[PBEsol at r²SCAN's lattice] InGaZnO4 (space group P2/m), N on O's site next to a vacancy of O, Ga and Zn ordered in rows, charge -1, C1 symmetry: mean separation of the defect's nitrogen atom from 2 neighbouring gallium atoms = 1.883 Å